DFT results

1. wurtzite aluminum nitride, Si-on-Al substitution adjacent to an Al vacancy, charge +1, spin 3/2, about C1 symmetry, nucleus: Al with 4 N at 1.87 to 1.89 Å, 1.87 Å from the atom with the most spin: r²SCAN on HSE06 geometries (remark: the ground state is unsure; the isotropic part lacks core polarization) isotropic component of the aluminum-27 hyperfine interaction -9.89 MHz, axial part b of the aluminum-27 hyperfine interaction (A∥ = A_iso + 2b) 0.31 MHz